Calculated properties

Task: estimate the r²SCAN+rVV10 with independent particles and HSE06's gap, where absorption reaches 1 per μm result for PtSnSe (Pca21) (gap: HSE06, wavelength: 589, thickness: 500) (remark: by direct transitions alone, 0.57 eV above the indirect gap).
Answer: photon energy at which absorption reaches 1 per μm 1.26 eV

Task: estimate the r²SCAN with independent particles and HSE06's gap, where absorption reaches 1 per μm result for alpha-Si3N4 (P31c) (gap: HSE06, wavelength: 589, thickness: 500) (remark: by direct transitions alone, 0.43 eV above the indirect gap).
Answer: photon energy at which absorption reaches 1 per μm 6.56 eV

Q: What does r²SCAN+rVV10 with independent particles and HSE06's gap, where absorption reaches 1 per μm give for LiMg6Ga2AlTe9 (P2/c)?
A: The photon energy at which absorption reaches 1 per μm is 1.27 eV.

Task: estimate the r²SCAN with independent particles and HSE06's gap, where absorption reaches 1 per μm result for K6LiCu3Si2As6 (R32) (remark: by direct transitions alone, 0.06 eV above the indirect gap).
Answer: photon energy at which absorption reaches 1 per μm 0.77 eV

Task: estimate the r²SCAN+U with independent particles and r²SCAN+U's gap, where absorption reaches 1 per μm result for Ca2La2TaNbV2O12 (Pc) (gap: own, wavelength: 589, thickness: 30) (remark: by direct transitions alone, 0.21 eV above the indirect gap).
Answer: photon energy at which absorption reaches 1 per μm 1.35 eV

Q: What does r²SCAN+rVV10 with independent particles and HSE06's gap, where absorption reaches 1 per μm give for GeAsH (P3m1) (remark: by direct transitions alone, 0.28 eV above the indirect gap)?
A: The photon energy at which absorption reaches 1 per μm is 2.51 eV.

Q: What does r²SCAN+rVV10 with independent particles and HSE06's gap, where absorption reaches 1 per μm give for Mg2TeSe (P3m1) (remark: 0.49 eV above the gap)?
A: The photon energy at which absorption reaches 1 per μm is 3.15 eV.

Task: estimate the an independent-particle absorption spectrum (r²SCAN, shifted to HSE06's gap) result for K2Ba5Sb3As (Cmcm).
Answer: photon energy at which absorption reaches 1 per μm 1.21 eV, long-wave birefringence by independent particles 0.170, spread of the onset of absorption between polarisations 0.72 eV, long-wave refractive index by independent particles 2.86, electronic permittivity by independent particles 8.18 and limiting solar efficiency of a film 50 nm thick 13.4 %